| Crystal | Symmetry | Case | Functional | Result |
|---|---|---|---|---|
| RbCsMgBrCl$_{3}$ | I4mm | biaxial ε$_{∥}$ = +1%, (001) plane | LAK | E$_{strain}$ 0.804 meV/atom; average in-plane normal stress (+ tensile, − compressive) 0.483 GPa |
| columbite TiO$_{2}$ | - | biaxial ε$_{∥}$ = -0.5%, (001) plane | DFT-PBEsol | E$_{strain}$ 0.567 meV/atom; average in-plane normal stress (+ tensile, − compressive) -1.806 GPa |
| Mg2HgZn5Se8 | P3m1 | +3% uniaxial strain along [11-20], other dimensions held | SevenNet-0 (machine-learned potential) | E$_{strain}$ 5.094 meV/atom; uniaxial stress σ (positive in tension) 2.134 GPa |
| InAl4SbAs4 | Imm2 | +1.5% biaxial strain in the (001) plane | DFT-r2SCAN | E$_{strain}$ 3.542 meV/atom; average in-plane normal stress (+ tensile, − compressive) 1.478 GPa |
| HfSeTe | P3m1 | +3% biaxial strain in the (0001) plane | r2SCAN+rVV10 | E$_{strain}$ 17.49 meV/atom; average in-plane normal stress (+ tensile, − compressive) 3.268 GPa |
| VCrNi$_{8}$ | P4/m | biaxial ε$_{∥}$ = +2.4%, (001) plane | SevenNet-0 (machine-learned potential) | E$_{strain}$ 5.238 meV/atom; average in-plane normal stress (+ tensile, − compressive) 3.094 GPa |
| In$_{3}$AlNP$_{3}$ | Cm | [001], [010] shear strain component = +1.8% | DFT-r2SCAN | E$_{strain}$ 0.880 meV/atom; τ$_{shear}$ 0.746 GPa |
| Cu4Hg2SiGeS8 | Pm | -1% uniaxial strain along [100] | DFT-r2SCAN | E$_{strain}$ 0.758 meV/atom; uniaxial stress σ (positive in tension) -1.239 GPa |
| Sn3Ge2S10 | P-3m1 | -1.6% biaxial strain in the (0001) plane | DFT (LDA) | E$_{strain}$ 5.634 meV/atom; average in-plane normal stress (+ tensile, − compressive) -2.791 GPa |
| half-Heusler TiPtGe | F-43m | -1.6% biaxial strain in the (001) plane | PET-OMat-S (machine-learned potential) | E$_{strain}$ 4.862 meV/atom; average in-plane normal stress (+ tensile, − compressive) -2.736 GPa |
| ordered AlP$_{0.75}$As$_{0.25}$ | R3m | biaxial ε$_{∥}$ = -0.5%, (0001) plane | DFT-PBEsol | E$_{strain}$ 0.627 meV/atom; average in-plane normal stress (+ tensile, − compressive) -0.910 GPa |
| Sb3Se2 | R-3m | -1.2% biaxial strain in the (0001) plane | SevenNet-l3i5 (machine-learned potential) | E$_{strain}$ 1.591 meV/atom; average in-plane normal stress (+ tensile, − compressive) -0.742 GPa |